* Cu$_{2}$GaBSe$_{4}$ (No. 82): r2SCAN+rVV10 E$_{form}$ -0.37 eV/atom
* Mn$_{3}$FeGe$_{2}$ (No. 72), (011) facet: r²SCAN surface energy per unit area 1.21 J/m2
* hexagonal ErInO$_{3}$: the study of doping limits (r2SCAN, against HSE06's band edges) n-type pinning energy below the CBM -1.00 eV, p-type Fermi-level pinning energy above the valence-band maximum 0.97 eV
* Ag$_{16}$Ga$_{15}$AlSe$_{24}$S$_{8}$ (No. 1), (1$\bar{1}$0) facet: r²SCAN surface energy per unit area 0.42 J/m2
* Ti$_{2}$Si$_{3}$ (No. 59), (112) facet, slab: large: RPBE energy of hydrogen adsorption with the revised Perdew–Burke–Ernzerhof (RPBE) functional -0.161 eV
* Zn$_{2}$GeSe$_{4}$ (No. 121): HSE06+D3 E$_{form}$ -0.60 eV/atom
* 10H-ZnS (No. 186), (11$\bar{2}$0) facet: r²SCAN (remark: on (11−20), next to S and Zn) DFT-r2SCAN reaction barrier for H$_{2}$ dissociation from the adsorbed molecular precursor 1.13 eV, DFT-r2SCAN reaction barrier for H$_{2}$ dissociation starting from the free molecule and clean surface 1.066 eV, r2SCAN final-state (FS) energy of H$_{2}$ split into neighbouring adsorbates 0.84 eV, TS energy for H$_{2}$ bond scission calculated with the r2SCAN meta-GGA 1.07 eV
* Sr2Ga2O5 (Pbam): r2SCAN+rVV10 net magnetization 0.00 μB per atom